DFT results

Calculations on the (1 0 0) PdNiSi2 surface [Pmn21] (6.8 Å film) with PBE (remark: doubtful: it includes the strain energy of another functional's geometry) yield a surface energy of 1.6 J/m2.